At the r2SCAN+rVV10 level, chalcopyrite ZnGeSb2 [I-42d] shows a highest mode slope of 4.9 cm-1/GPa, a highest mode Gruneisen parameter of 1.19, a least Gruneisen parameter of modes from 50 cm-1 of -2.0 and a bulk modulus of 56 GPa.